DFT results

Task: estimate the HSEsol result for Cs2AgSbCl6 double perovskite [Fm-3m].
Answer: magnetic moment per atom 0.00 μ_B/atom

Task: estimate the r2SCAN meta-GGA result for Sr2NiRuO6 [P4/mbm].
Answer: cell volume per atom 11.6 Å^3/atom

Q: What does r2SCAN+rVV10 give for rhombohedral Pt3Au [R-3m]?
A: The theoretical band gap is 0.00 eV.

Task: estimate the DFT (PBE) result for hexagonal GdAl3O6 [P63/m].
Answer: ΔHf -2.97 eV/atom

Task: estimate the r2SCAN+rVV10 result for monoclinic Li2AgYBr6 [C2].
Answer: ΔHf -1.62 eV/atom

Task: estimate the r2SCAN meta-GGA result for cubic HfFeRh2 [Fm-3m].
Answer: cell volume per atom 15.2 Å^3/atom

Q: What does DD-r2SCANH give for orthorhombic KCaCl3 [Pnma]?
A: The bandgap difference (lowest direct − fundamental, DD-r2SCANH) is 0.00 eV.

Task: estimate the r2SCAN+rVV10 result for rhombohedral KNa2BiF6 [R3].
Answer: theoretical direct band gap 5.30 eV